Simulation summary

Calculations on a neutral N interstitial in MgAuCu2 [P4/mmm] (32-atom cell) with r2SCAN+SOC yield a density of states N(E) averaged over approximately EF ± 0.4 eV of 0.310 states/eV per atom.

Calculations on CuSiO3 [P21/m] with DFT (LDA) (remark: not the ground state) yield a maximum spin magnetic moment on a single atom of 0.002 μB.